Calculations on Mg3VAu12 [P4/mmm] with DFT-r2SCAN yield a states at the Fermi level of 0.42 per eV per atom.
Calculations on Ti3Ru2Ag [P4/mmm] with DFT-r2SCAN yield a states at the Fermi level of 0.70 per eV per atom.